First-principles data

Formula, Space group, Theory, ΔE_f [eV/atom], experiment
monoclinic potassium disulfate, "C2, #5", hybrid DFT (HSE06), -1.71, "K2S2O7 (monoclinic, C2/c): formation enthalpy = -1984.5 kJ/mol (298 K)"